Simulation summary

| Crystal | Case | Method | Remark | Defect-induced shift of the same atom's O K-edge onset [eV] | O K-edge NEXAFS centroid shift referenced to the same atom without the defect [eV] |
|---|---|---|---|---|---|
| a-InGaZnO4 | O atom (of a hydroxyl; neighbours Ga at 2.01 Å (which has 5 O), Zn at 2.01 Å (4 O), Zn at 2.10 Å (5 O); H at 0.971 Å; 0.97 Å from the defect) at interstitial H (charge +1; as a hydroxyl; nearest metals Ga at 2.4 Å, Zn at 2.4 Å, Zn at 2.5 Å, Zn at 2.8 Å and Ga at 2.9 Å) | r²SCAN with a full core hole | such values missed their lab check; a learned potential made the glass | 1.72 | 0.83 |